| Crystal | Symmetry | Case | Functional | Work function φ [eV] | measured |
|---|---|---|---|---|---|
| Sc₄HgS₂ | Cmcm | (0 2 3) face | r2SCAN+rVV10 | 3.29 | - |
| alpha-ZrSb₂ | - | (1 0 0) face | r²SCAN | 4.25 | - |
| Ba3Sn2 | P4/mbm | (001) surface | r²SCAN | 2.32 | - |
| LiTi₂S₄ | C2/m | (4 0 -1) face | r²SCAN | 5.26 | - |
| LaSnBi | Cmcm | (1 5 0) face | r2SCAN+rVV10 | 3.87 | - |
| face-centered cubic Na | - | (2 1 0) face | r²SCAN | 2.64 | Na (Im-3m): work function 2.75 eV (very pure sample) |
| Ag₅Au₅Zn₂ | C2/m | (3 1 -3) face | r²SCAN | 4.72 | - |
| LiGd4Pd2Sb | I4/mcm | (112) surface | r²SCAN | 2.93 | - |
| ScNiCu | Imma | (013) surface, no spin | r²SCAN | 3.78 | - |
| Hf₂Ni₃Si | R-3m | (02-21) face, no spin | r²SCAN | 4.22 | - |
| CuAl2S4 | Fd-3m | (211) surface | r²SCAN | 5.80 | - |
| Ta₅Si₃N | P6₃/mcm | (21-32) face | r²SCAN | 4.21 | - |
| YPd₂Si₂ | I4/mmm | (1 0 1) face | GGA-PBEsol | 3.53 | - |
| Ca3Ag3Ga8 | Immm | (100) surface | r²SCAN | 3.99 | - |
| Ca₂PdAg | P4/mmm | (1 1 0) face | r²SCAN | 2.82 | - |
| LiNi2P2 | I4/mmm | (101) surface, no spin | r²SCAN | 3.71 | - |
| Sr₃Ir | Pnma | (0 1 0) face | vdW-DF-cx | 2.62 | - |
| Y₄Se₇ | P-42m | (2 0 1) face | r2SCAN+rVV10 | 3.58 | - |
| 1T-VS2 | P-3m1 | (0001) surface | r2SCAN+rVV10 | 5.76 | - |
| Sr3Bi2O | Cmcm | (130) surface | r²SCAN | 3.73 | - |
| LaRhBi₂ | P4/nmm | (1 0 0) face | r2SCAN+rVV10 | 3.64 | - |
| Sc₄TlAl | P-6m2 | (11-20) face | GGA-PBEsol | 3.77 | - |
| Sc₂Zr₃N₄ | C2/m | (1 0 1) face | r²SCAN | 2.87 | - |
| Y₅Pb₃ | P6₃/mcm | (0001) face | r²SCAN | 2.72 | - |
| CaCu₂Si | Pnma | (1 0 1) face | r²SCAN | 2.58 | - |
| Sr2Pd2Sb | C2/c | (110) surface | r2SCAN+rVV10 | 2.14 | - |
| Ba₃Au₄Sb₄ | C2/m | (3 1 1) face | r2SCAN+rVV10 | 3.63 | - |
| LaInO | P4/nmm | (1 0 1) face | r²SCAN | 2.74 | - |
| Sc6N5 | C2/m | (10-1) surface | r²SCAN | 2.50 | - |
| HfMoSi | Pnma | (0 0 1) face | r²SCAN | 4.30 | - |
| Ti₃ON₃ | I-43m | (3 1 0) face | r²SCAN | 3.77 | - |
| LaNiSi2 | Cmcm | (111) surface, no spin | r²SCAN | 3.75 | - |